r²SCAN run on Al3BN4 (space group R3m) finished: computed band gap = 3.61 eV
r²SCAN run on GaSb₄As₅ (space group Cm) (remark: without LO-TO splitting) finished: highest optical phonon frequency at Γ = 272 1/cm
r²SCAN run on Ga₇PAs₆ (space group R3m) finished: lattice parameter a = 3.985 Å, cell parameter along the c axis = 68.32 Å, calculated density = 5.134 g/cc, avg. NN distance r_NN = 2.431 Å
GGA-PBEsol run on Sc2SSe2 (space group C2/m) (remark: doubtful) finished: m_e* = 0.36 m_0
HSE run on PdZr₂Hf (space group P4/mmm) finished: mean atomic volume = 20.5 Å^3/atom
GW (G₀W₀@HSE06) run on MoV₂O₈ (space group Cmm2), uniaxial [010] strain of -2.25% finished: computed smallest direct gap = 3.193 eV
GGA-PBEsol run on MgTe (space group F-43m), -1% uniaxial strain along [110] finished: strain-induced change in total energy = 0.355 meV per atom, σ_uniaxial (tensile > 0) = -0.338 GPa
TASK run on K₃BO₃ (space group P6₃/m), lattice parameters set to Tl₃BO₃ values finished: computed band gap = 2.72 eV
HSE run on HfTiZnIn (space group P4mm), +2.4% biaxial strain in the (001) plane (remark: without LO-TO splitting) finished: highest optical phonon frequency at Γ = 223 1/cm
HSE run on VK₂Cl₃F (space group Immm) (remark: not the ground state) finished: mean atomic volume = 23.9 Å^3/atom
HSE run on SnTe₃ (space group P4/mmm) (remark: doubtful: it includes the strain energy of another functional's geometry) finished: ΔH_f = -0.05 eV per atom
HSE run on ordered BeSn₀.₅Ge₀.₅P₂ (space group I4̄), (001) biaxial strain, ε = -1.5% finished: lowest q = 0 optical phonon frequency ν_opt (minus sign if imaginary) = 121.2 1/cm
optPBE-vdW run on Zn₂CaPBr₃ (space group Pm) (remark: doubtful: it relaxed to a cell whose proportions differ from the given one's by over 8%) finished: m_e* = 0.23 m_0
r²SCAN run on AcCsSeTe (space group R3m), uniaxial [0001] strain of -2.4% (remark: without LO-TO splitting) finished: highest optical phonon frequency at Γ = 129 1/cm
PET-OMat-S (machine-learned potential) run on FeCeGe₃ (space group I4mm), under an applied pressure of 2.5 GPa (remark: without LO-TO splitting) finished: highest optical phonon frequency at Γ = 326 1/cm
PET-OMat-S (machine-learned potential) run on Ge₃SSe₂ (space group C2/m) (remark: without LO-TO splitting) finished: highest optical phonon frequency at Γ = 208 1/cm
r²SCAN run on TaAlO₄ (space group I4₁md) finished: calculated density = 7.301 g/cc, avg. NN distance r_NN = 1.904 Å, lattice parameter a = 6.468 Å, cell parameter along the c axis = 5.914 Å, average distance from the Al site to its 6 nearest neighbors = 1.928 Å [experimental value: TaAlO4 (alumotantite, Pbcn): density = 7.47 g/cm³]
HSE run on Li2SrTiO4 (space group I-42m) finished: ΔH_f = -2.83 eV per atom
TPSSh run on ordered Hf₀.₅Zr₀.₅Cl₂ (space group Pm) finished: computed band gap = 1.38 eV
PET-OMat-S (machine-learned potential) run on VTa₂N₃ (space group Ima2) (remark: without LO-TO splitting) finished: highest optical phonon frequency at Γ = 704 1/cm
HSE run on CuAg₂SiTe₄ (space group I4̄2m), uniaxial [001] strain of +1% finished: density of electronic states g(E) within roughly 0.2 eV on either side of the Fermi level = 0.416 states/eV per atom, strain-induced change in total energy = 0.250 meV per atom, σ_uniaxial (tensile > 0) = 0.303 GPa
LDA run on In3GaTeS3 (space group Pm), +1% biaxial strain in the (001) plane (remark: doubtful: it relaxed to a cell whose proportions differ from the given one's by over 8%) finished: strain-induced change in total energy = 0.927 meV per atom, mean in-plane normal stress in the tension-positive convention = 0.698 GPa
vdW-DF2 run on MgSrF₄ (space group I4₁/a) finished: ΔH_f = -4.08 eV per atom
HSE run on Ti₂NbSiC₄ (space group P3m1) finished: ΔH_f = -0.15 eV per atom